DFT results

Task: estimate the PBE0-D3(BJ)//ωB97X-D3(BJ) result for the product complex of the gas-phase protolysis WH2Cp2 + PH3 → WH2(PH2)Cp + CpH (singlet) (remark: not checked against measurements).
Answer: enthalpy relative to the separated reactants at 298 K 24.6 kJ/mol

Task: estimate the HSE06 ΔSCF on r²SCAN+rVV10 geometries result for a Cl atom (bonded to Hf; one of 4 alike) of intact adsorbed HfCl4 on Si(111), with one OH on each top Si atom (coverage 0.87 per nm²) (remark: not checked against measurements; an idealized termination).
Answer: Cl 2p3/2 core-electron binding energy shift (ΔCEBE) relative to Cl bound to Hf in an isolated HfCl$_4$ molecule -2.88 eV

Task: estimate the DFT-HSE06 result for a substitutional fluorine impurity (F_O) in an amorphous oxide of In and Ga in the atomic ratio 1:5 (at an O site originally bonded to Ga at 1.84 Å, Ga at 1.90 Å, Ga at 1.98 Å, Fermi level at the conduction band minimum, against ½F2 and ½O2) (remark: a learned potential made the glass; not checked against measurements; one site in one model).
Answer: E$_f$ (q = +1) -0.34 eV

Q: What does ωB97X-D3(BJ) give for the Rh(CH$_2$CHCH$_2$)$_3$ + TiCl$_4$ → Rh(CH$_2$CHCH$_2$)$_2$Cl + Ti(CH$_2$CHCH$_2$)Cl$_3$ ligand-exchange transition state in the gas phase (singlet path, step 2 of 2)?
A: The imaginary frequency magnitude is 65 cm⁻¹ and the overall charge on the first reactant's atoms by Hirshfeld (stockholder) partitioning is 0.36 e.

Task: estimate the r²SCAN-D4/SMD//B3LYP-D4 result for aqueous H$_2$O$_2$/HCl oxidation of the Si-H bond, with Si(SiH$_3$)(OH)$_2$-H as a cluster model of silicon (3 further explicit waters, etchant at 1 mol/L, its parts already together, multistep oxidation) (remark: this method missed its lab check).
Answer: largest free energy barrier at 25 °C measured from the reactants or any preceding minimum 63.2 kJ/mol and log10 of the per-bond transition state theory rate in s⁻¹ at 25 °C with 1 M preformed etchant complex 1.7

Task: estimate the r²SCAN+rVV10 result for the etch step (*O)3Si(OSi(CH3)3) + HF(g) + HF(g) → (*O)2SiF(OSi(CH3)3) + *OH + HF(g) (HF breaking the Si-O back bond, with a second HF as the proton's relay) on a-SiO$_2$ slab with a trimethylsilyloxy surface density of 2.1/nm² and a surface OH density of 2.1/nm² (at the Si that starts bonded to O at 1.60, O at 1.60, O at 1.66 and O at 1.66 Å, whose 1.66 Å bond breaks, 1.45 nm² cell) (remark: one patch of a glass that a learned potential made; one site of one small amorphous model; the reference surface relaxed to a lower form).
Answer: transition-state Hirshfeld charge of the reacting oxygen atom -0.20 e, highest occupied eigenvalue of the reacted slab, referenced to the vacuum level, with no gas-phase products present -6.88 eV, lowest unoccupied eigenvalue of the reacted slab, referenced to the vacuum level, with no gas-phase products present -1.06 eV and change in supercell dipole along the outward surface normal, from the pre-reaction surface to the post-reaction surface free of gaseous products 0.16 e Å

Task: estimate the rev-vdW-DF2//r²SCAN+rVV10 result for Br-substituted m-HfO$_2$($\bar{1}$11), initially bare, with 6.9 O per nm² removed and 2 Br added for each (1.31 nm² cell) (remark: a rebuilt layer, which a real surface needn't reach).
Answer: E$_{vac}$(modified) − E$_{vac}$(unmodified), each relative to the potential deep in the slab 1.82 eV

Task: estimate the rev-vdW-DF2 result for the band of the antisymmetric C-H stretch of CH3 bonded to N (2 modes per cell) at the reacting site before the step NMe2* → NMe* + CH3* (earlier: NMe2 is adsorbed alone) on bare Ru(0001) (1.0 nm² cell) (remark: such values missed their lab check in r2SCAN+rVV10).
Answer: mean harmonic wavenumber weighted by IR intensity 2950 cm⁻¹

Task: estimate the TASK result for interstitial carbon close to the interface of Al$_2$O$_3$ with the (0001) face of 4H-SiC (0.6 Å into the amorphous Al2O3 from interface 2, the C face, (000-1), of 4H-SiC against Al2O3, bonded to 1 C + 1 O at charge +2, bonded to 1 Al + 1 C + 1 O at charge -4) (remark: one site in one model; a metastable level in HSE06; the same calculation in HSE06 missed its lab check).
Answer: position of the +2/+1 charge transition level relative to the valence-band maximum of 4H-SiC 0.51 eV

Q: What does transition-state theory on PBEsol give for a single Zn adatom on Ti(0001) (remark: the same calculation in r2SCAN+rVV10 missed its lab check on barriers; the program warned about an electronic state)?
A: The jump rate per path along the easiest diffusion direction at 25 °C is 8.1e+10 s⁻¹.

Task: estimate the DFT-r2SCAN result for a Ga atom (bonded to 4 O; 2.79 Å from the defect) at interstitial H (charge -1; as a hydroxyl; nearest metals Zn at 2.6 Å, In at 2.7 Å, Ga at 2.8 Å, Zn at 2.8 Å and In at 2.8 Å) in non-crystalline In–Ga–Zn oxide with [In]:[Ga]:[Zn] = 5:1:6 (remark: such values missed their lab check; a learned potential made the glass; it may ionize in a larger cell; metals trap two of the electrons, and in HSE06 such forms are almost never as stable as charge +1).
Answer: ⁷¹Ga quadrupole coupling constant (C_Q) -5.7 MHz and quadrupolar asymmetry 0.80

Q: What does RPBE on r²SCAN+rVV10 geometries give for a shorted capacitor of wurtzite AlN (0001) between Pt(111) electrodes (8 cation planes thick, fcc Pt strained to fit the film, abrupt single-domain model, with 1/3 N removed for each outermost cation at its top interface) (remark: not checked against measurements; an electrode reconstructed; such voltages were far off in lab checks, mostly with the wrong sign)?
A: The built-in voltage V$_{bi}$ (top minus bottom electron barrier, D = 0) is -1.19 V.

Q: What does DFT-r2SCAN give for an O atom (bonded to 4 In at 2.12 to 2.29 Å) in a-In$_2$O$_3$ (defect-free, quenched sample 6) (remark: such values missed their lab check; a learned potential made the glass; the sign means little, as η is near 1)?
A: The ¹⁷O quadrupolar coupling constant C_Q is 1.82 MHz and the quadrupolar asymmetry is 0.92.

Task: estimate the optB88-vdW//rev-vdW-DF2 result for the reaction RuCl2(CO)2* → RuCl(CO)2* + Cl* on Al/Ru-terminated RuAl(110) (remark: the same calculation in rev-vdW-DF2 missed its lab check).
Answer: intrinsic activation energy of the surface step, from the adsorbed reactant 0.22 eV

Q: What does DFT-HSE06 give for an interstitial silver atom in GaAl$_7$N$_8$ (Cm) (an ordered alloy) (remark: a lower state may be missing; this method missed its lab check on levels)?
A: The zero-phonon transition energy for electron capture by the q = +2 defect is 4.81 eV, the Franck–Condon shift for electron capture at charge +2 is 0.63 eV, the average vibrational quantum for electron capture by a centre of charge +2 is 72 meV, the S (Huang–Rhys, lower bound) for e⁻ capture at q = +2 is 8.8, the classical energy barrier to non-radiative electron capture by the defect in charge state +2 is 6.97 eV and the peak emission energy E$_{em}$ for electron capture at charge +2 (if radiative) is 4.18 eV.

Task: estimate the rev-vdW-DF2 result for an ordered monolayer of the phosphonic acid C8H19O3P (R-PO(OH)2 → RPO3H* + H*, R = octyl, H* on a surface anion) on bare tetragonal SrTiO3(001), TiO2-ended (2.2 molecules per nm², 2 per cell) (remark: this kind of calculation missed its lab check; such tilts were far too large).
Answer: tail tilt ⟨θ⟩ from the surface normal 54.5 deg